Calculated properties

At the DFT-r2SCAN level, Mg_i in amorphous Cu50Zr50 (relaxed from the largest voids, mean over sites) (remark: a learned potential made the glass) shows an on-site magnetic moment of magnesium in its relaxed configuration of 0 Bohr magnetons and a dNN of Mg at its relaxed site of 2.50 Å.